Simulation summary

DFT (r2SCAN) gives a BaPd2Sn(1 1 0) slab (space group Pnma) a surface energy of 0.79 J/m².